Calculated properties

compound & symmetry & case & method & calculated E$_g$ [eV] \\
\hline
ordered InP$_{0.4}$Sb$_{0.6}$ & Immm & - & HSE06 & 0.00 \\
fluorine (F) & I4/m & under an applied pressure of 2 GPa & DSH & 12.61 \\
NiZnSi$_6$N$_6$ & Fm$\bar{3}$m & - & HSE06 & 1.38 \\
Li$_2$MgSiS$_2$Te$_2$ & C2 & - & SG4 & 2.22 \\